DFT results

HSE06 with spin–orbit coupling predicts that CuAg₂PO₄ (P1, triclinic) has a undoped conductivity over relaxation time (900 K) of 0.00049 ×10¹⁸ per Ω m s.
r2SCAN with spin–orbit coupling predicts that Bi₄CaO₉ (P2/c, monoclinic) (remark: The undoped crystal's own electrons and holes change the coefficient by 10 μV/K or more up to 10¹⁸ per cm³ at 900 K, and the second set's often at heavier doping and lower temperature too. Those values hang on the gap, and on giving electrons and holes the same relaxation time. r2SCAN usually makes a gap too narrow. HSE06 gives these bands a gap of 2.13 eV) has a undoped conductivity over relaxation time (900 K) of 0.0015 ×10¹⁸ per Ω m s.